First-principles data

Task: estimate the DFT-HSE06 result for RbTaF6 (Fm-3m) (+3% uniaxial strain along [111], other dimensions held).
Answer: theoretical direct gap E_g,dir 8.794 eV

Q: What does DFT-r2SCAN give for CaGeCl4 (#12)?
A: The electron band mass is 0.68 m_e.